Mg3Y3Ir2Zn (P31m), neutral Y vacancy, 27-atom cell, from the pure elements | PBEsol | formation energy E_f: 1.65 eV
BaAu2Sn (R-3m) | HSE06 (remark: doubtful: it includes the strain energy of another functional's geometry) | formation energy per atom: -0.56 eV atom⁻¹
orthorhombic intermetallic VAu4 (Fmmm, No. 69), neutral H_i, vanadium-rich, 30 atoms/cell | r2SCAN | formation energy E_f: 0.91 eV
orthorhombic rubidium copper tantalum selenide Rb2CuTaSe4 (Fddd, No. 70), (010) surface, 13.8 Å slab | HISS | E_vac − E_VBM: 5.28 eV